First-principles data

OSiO_ad → SiO_ad + O_ad on PtSi (011) (Si-terminated, axes b < a < c) | r2SCAN+rVV10//rev-vdW-DF2 (remark: not checked against measurements; the surface itself rearranges) | ΔE of reaction with adsorbates at infinite separation: 1.44 eV
bare W(110) slab, reaction OctSH → C8H17S* + H* (by S-H scission; OctSH = 1-octanethiol), A = 1.48 nm² per cell | RPBE//r2SCAN+rVV10 (remark: r2SCAN+rVV10 missed its lab check on barriers; crowded by its periodic images) | surface reaction barrier starting from the adsorbed state: 0.07 eV | transition-state energy referenced to the reactants at infinite separation: -0.24 eV
tantalum mononitride (TaN) in P-6m2, WC-type, uniaxial strain perpendicular to (11-20), lateral lattice parameters fixed | r²SCAN | tension-positive in-plane direct stress along [0001] at the highest stress reached: 14.0 GPa | normal stress σ acting in the plane at 90° to [0001], at the highest point of the stress-strain curve (σ > 0 in tension): 28.5 GPa | min. Ta-N distance at max. stress (neighbors defined at zero strain): 2.18 Å | maximum Ta–N bond length at peak stress (bonds as defined in the unstrained crystal): 2.53 Å
amorphous Si3N4 with 4.3×10¹⁴ cm⁻² NH2 and 4.3×10¹⁴ cm⁻² NH, reaction N-H* + Hf(MeCp)2Me(OMe) → N-Hf(MeCp)2Me* + MeOH (Hf(MeCp)2Me(OMe) = methoxo(methyl)bis(methylcyclopentadienyl)hafnium), A = 1.16 nm² per cell | ωB97M-V//r2SCAN+rVV10 (remark: not checked against measurements; its edge-sharing tetrahedra may be unusually reactive; one patch of a glass that a learned potential made; the slab has a lower form) | ΔEr for forming the adsorbed products from the non-interacting reactants: -0.63 eV | E(separated products) − E(separated reactants): -0.35 eV | energy of desorption of the volatile product: 0.28 eV
two-atom system of uncharged Fe and Kr in free space, lowest electronic state found, relative to the separated-atom limit | scalar-relativistic Hartree-Fock (remark: not checked against measurements) | interaction energy at a separation of 1.2 Å: 53.57 eV | interaction energy at a separation of 1.3 Å: 37.32 eV | interaction energy at a separation of 1.4 Å: 25.95 eV | interaction energy at a separation of 1.5 Å: 18.29 eV | interaction energy at a separation of 1.6 Å: 13.09 eV | interaction energy at a separation of 1.8 Å: 7.104 eV
H-terminated Si0.5Ge0.5(001)-(2×1), pseudomorphically strained to Si (−2.0%), reaction PH3(g) + H* → PH2* + H2(g) (exchange with a surface group; the two bonds swap partners) at a surface Si atom, A = 2.36 nm² per surface cell | transition-state theory on ωB97M-V//r2SCAN+rVV10 with a CCSD(T) cluster correction (remark: not checked against measurements; one random arrangement of the alloy) | log10 of the reaction rate per free site in s⁻¹ from the gas at 1 Torr and 400 °C: -14.1 | log10 of the reaction rate per free site in s⁻¹ from the gas at 1 Torr and 600 °C: -10.1 | log10 of the reaction rate per free site in s⁻¹ from the gas at 1 Torr and 800 °C: -7.6 | log10 of the reaction rate per free site in s⁻¹ from the gas at 1 Torr and 1000 °C: -5.8 | log10(k/s⁻¹) from the adsorbed state at 400 °C: -6.6 | log10(k/s⁻¹) from the adsorbed state at 600 °C: -2.4
In at the coincidence interface of Cu(111) with bcc Ta(110), substituting on the most compressed Cu site, one solute atom per 0.78 nm², matched at 14:10 surface cells, rotated by 10.2°, Ta strained by 3.1% and -2.7% | r²SCAN (remark: not checked against measurements; an idealized interface, with no sites tried inside the Ta) | impurity segregation energy with respect to the substitutional position in bulk Cu (negative = attractive): 0.15 eV
atom of chlorine adsorbed on the AlN(10-10) slab with a single OH bound to each uppermost Al and a single H bound to each uppermost N, at an adsorbate coverage of 1.08 per square nanometre | rev-vdW-DF2//r2SCAN+rVV10 (remark: not checked against measurements; the surface is metastable, as it has a lower form) | E_ads (negative for stable adsorption): -0.90 eV | adsorption energy referenced to half a gas-phase Cl2 molecule: 0.52 eV
SbO⁺ + O dissociation pathway of isolated SbO2⁺ | ωB97M-V//ωB97X-D3(BJ) (remark: not checked against measurements; a ground state's spin is unsure) | energy change on dissociation at 0 K: 1.11 eV
decomposition of adsorbed CCHCHCC to adsorbed CHCC and adsorbed CHC on the Ru(10-15) surface | rev-vdW-DF2 (remark: this method missed its lab check) | Ea from the adsorbed reactant: 1.05 eV
polar o-phase (Pca21) HfO2 (011) film with 8 layers of metal ions and vacuum on both sides, P along [001], double-sided H2O adsorption (3 per face) with 1 H⁺ removed at P+ and re-adsorbed at P−, all per 37 Å² cell | PBEsol on r2SCAN+rVV10 geometries (remark: not checked against measurements; rough, as the bare film leaves this phase) | energy change per cell on H2O uptake, relative to the bare film (negative if favourable): -7.452 eV
amorphous In-Ga oxide (In:Ga = 1:1), Ga atom (bonded to 4 O; 2.34 Å from the defect) at interstitial H (charge -1; as H on metal; nearest metals In at 1.8 Å, Ga at 2.3 Å, Ga at 2.9 Å, In at 3.0 Å and Ga at 3.2 Å) | HSE06 on r2SCAN geometries (remark: such values missed their lab check; a learned potential made the glass; usually not the lowest form at this charge) | ⁷¹Ga quadrupole coupling C_Q (eQV_zz/h): -25.7 MHz
an intermediate of the gas-phase ligand exchange RhF6 + AlCl3 → RhClF5 + AlCl2F, quartet, whose only reacting bonds are the old Rh-F and the new Al-F | ωB97X-D3(BJ) | net unpaired spin population on the atoms from the first reactant: 1.04
SiH2Cl2 on 1 ML OH-capped 4H-SiC(0001) (one OH atop each top Si), intact molecule, surface coverage 1.02 nm^-2 | r2SCAN+rVV10 (remark: an idealized termination) | deformation energy of the surface: 0.01 eV | adsorbate contribution to the deformation energy: 0.00 eV | interaction energy between the deformed adsorbate and the deformed surface: -0.34 eV | change in nonlocal dispersion energy on adsorption: -0.23 eV | ZPE change on adsorption: 0.01 eV | highest normal-mode wavenumber of the adsorbate in the harmonic approximation: 2291 cm-1
gaseous GeH(OH)2, name: hydridodihydroxogermanium | r2SCAN-D4//ωB97X-D3(BJ) (remark: not checked against measurements) | vertical ionisation energy (VIE): 8.59 eV | AIE: 7.57 eV | vertical electron affinity (VEA): 0.97 eV | EA_adiab: 1.80 eV | negative-ion vertical detachment energy: 2.44 eV
gas-phase reaction TiBr4 + HF → TiFBr3 + HBr | transition-state theory on PBE0-D3(BJ) (remark: not checked against measurements; the barrier from the reactants' complex may be much higher) | log10(k′/s⁻¹), with k′ the pseudo-first-order rate constant at 100 Pa co-reactant and 200 °C: -0.1 | log10(k′/s⁻¹), with k′ the pseudo-first-order rate constant at 100 Pa co-reactant and 300 °C: 0.6 | log10(k′/s⁻¹), with k′ the pseudo-first-order rate constant at 100 Pa co-reactant and 400 °C: 1.1
gas-phase dissociative electron attachment e⁻ + Hf(MeCp)2Me → Hf(MeCp)Me + MeCp⁻ | B2GP-PLYP-D3(BJ)//ωB97X-D3(BJ) (remark: not checked against measurements) | thermodynamic threshold (T = 0 K): 3.27 eV
atomistic model 4 of SiO2 on the basal planes of 4H-SiC, model's 3 C atoms bonded to three Si and one O in the 4H-SiC in a stack | PBEsol on HSE06 geometries (remark: atoms' shifts narrowly missed their lab check; one small model of the interface) | mean initial-state C 1s binding-energy shift (relative to the mean line inside the 4H-SiC): 1.46 eV | lowest initial-state C 1s binding-energy shift (relative to the mean line inside the 4H-SiC): 1.27 eV | highest initial-state C 1s binding-energy shift (relative to the mean line inside the 4H-SiC): 1.64 eV
model SiOCH: methylated a-SiO2, 2.8 Si-CH3 nm⁻², 1.4 OH nm⁻², reaction [CHO2]* + Ru(tmm)(CO)3 → [CHO2]Ru(tmm)(CO)2* + CO (Ru(tmm)(CO)3 = tricarbonyl(trimethylenemethane)ruthenium) at a full inhibitor layer of HCOOH (bound by HCOOH + OH* → CHO2* + H2O; 1.4 per nm²), A = 1.45 nm² per cell | ωB97M-V//r2SCAN+rVV10 (remark: not checked against measurements; one patch of a glass that a learned potential made; the slab may have a lower form) | ΔEr for forming the adsorbed products from the non-interacting reactants: 0.81 eV | E(separated products) − E(separated reactants): 0.90 eV
otherwise H-covered GaN(0001), with one Sc atom in the nearest like top site that isn't bonded to the site, reaction NH3(g) + CH3* → NH2* + CH4(g) (exchange with a surface group; the molecule's H atom bonds to the surface group's C atom, and the rest of the molecule stays on the surface) at a surface Ga atom, H on three top atoms in four, a neighbouring Ga bears H, 1.05 nm² cell | transition-state theory on r2SCAN+rVV10 (remark: not checked against measurements; the barrier may be largely the molecule's release from another site; the surface rearranged as it relaxed) | log10 of the reaction rate per free site in s⁻¹ from the gas at 1 Torr and 700 °C: -1.1 | log10 of the reaction rate per free site in s⁻¹ from the gas at 1 Torr and 900 °C: -0.5 | log10 of the reaction rate per free site in s⁻¹ from the gas at 1 Torr and 1100 °C: -0.1 | log10(k/s⁻¹) from the adsorbed state at 700 °C: 5.4 | log10(k/s⁻¹) from the adsorbed state at 900 °C: 6.7 | log10(k/s⁻¹) from the adsorbed state at 1100 °C: 7.7
AuCu3-type YSn3 in Pm-3m, r2SCAN structure | r2SCAN + SOC + Boltzmann transport with a constant mean free path (remark: the same calculation in r2SCAN missed its lab check; the mean Hall coefficient's sign depends on the scattering that is assumed) | low-field Hall coefficient R0 at T = 295 K: 0.786 ×10⁻¹⁰ m³/C
initially clean Si(100)-p(2×2) (asymmetric dimers) with 10.2 H/nm² added, recoil ejection of SiH2 from the surface, SiH2 with 2 Si-Si bonds to the surface given a translational kick straight out along the normal, its Si starting 1.27 Å under the highest atom, in a 1.18 nm² cell at 0 K | RPBE on r2SCAN geometries (remark: the same calculation in r2SCAN missed its lab check on differences between elements' cohesive energies) | energy to remove a neutral SiH2 fragment to infinity without any relaxation: 4.39 eV
BN in F-43m, W on B's site, charge +1, 2 unpaired electrons | r²SCAN | d(W–N) for the 4 closest N atoms: 1.88 Å | W–N bond-stretching force constant (4 nearest N neighbours): 30.0 eV/Å²
O on N's site in a stack of orthorhombic Hf0.5Zr0.5O2 between TiN(111) electrodes with 5.6 more O per nm², in the electrode, 3.5 Å from interface 1, coordinated by 6 Ti, 6.3×10¹³ cm⁻² | HSE06 (remark: one site in one model; run without spin; not checked against measurements) | defect formation energy for electrons exchanged with the electrode Fermi level, with respect to O2 and N2 molecules: -1.79 eV
the reactant complex of the gas-phase ligand exchange Si(OCH3)4 + BH3 → SiH(OCH3)3 + BH2OCH3, singlet | PW6B95-D3(BJ)//ωB97X-D3(BJ) (remark: not checked against measurements) | enthalpy relative to the separated reactants at 298 K: -80.7 kJ mol⁻¹
two-atom system of uncharged He and Rh in free space, lowest state found, positive when the dipole vector (− to +) points toward Rh | scalar-relativistic r2SCAN | μ(R = 0.7 Å): 1.41 D | μ(R = 0.8 Å): 1.35 D | μ(R = 0.9 Å): 1.23 D | μ(R = 1 Å): 1.70 D | μ(R = 1.1 Å): 1.56 D | μ(R = 1.2 Å): 1.39 D
elementary step SiH3SiH2SiH2* + * → SiH2SiH2* + SiH3* on Si-terminated CoSi2(111) | rev-vdW-DF2 (remark: not checked against measurements; a pose with a barely broken bond is lower; a bond is so stretched that an adsorbate may be little more than its pieces) | ΔE of reaction with adsorbates at infinite separation: -1.35 eV
zincblende aluminium phosphide in F-43m, silicon at an interstitial site, in the q = +2 charge state | r²SCAN (remark: rough, as an atom is too loosely held to be harmonic) | onsite force constant Φii of the silicon atom along any direction: 5.6 eV/Å²
dissociative attachment process e + LuF3 → F + LuF2⁻ in the gas phase | B2GP-PLYP-D3(BJ)//ωB97X-D3(BJ) (remark: not checked against measurements) | thermodynamic threshold (T = 0 K): 5.05 eV
alpha-GeSe in Pnma, Ga on Ge's site, with the pure elements as reservoirs | rev-vdW-DF2 with HSE06 band edges (remark: not checked against measurements) | formation energy (EF = Eg/2): -0.06 eV | most stable charge state with the Fermi level at midgap: -1 e
ion-pair production in the gas phase (e + PO2I → POI⁺ + O⁻ + e) | CCSD(T)//ωB97X-D3(BJ) (remark: not checked against measurements) | thermodynamic threshold (T = 0 K): 13.24 eV
diffusion of the Si self-interstitial along the coincidence interface of B20 CoSi(001) with Ru(0001), coincidence lattice with 5:15 surface cells, θ = 11.6°, ε(Ru) = 2.5%, -1.4% | RPBE (remark: the same calculation in r2SCAN missed its lab check; an idealized interface; not relaxed in its magnetic state; the defect's lowest form includes an antisite, and might come apart; the interface was relaxed in a higher electronic state) | E_seg relative to the same defect in bulk CoSi (negative = bound): -4.64 eV